Task: estimate the r²SCAN+U result for tetragonal MnInO₅B (P4bm, No. 100).
Answer: volume 11.3 Å³/atom